Simulation summary

Q: What does PET-OMat-S (machine-learned potential) give for Zr5CrN6 (space group Pmmm)?
A: The bulk elastic modulus is 230 GPa.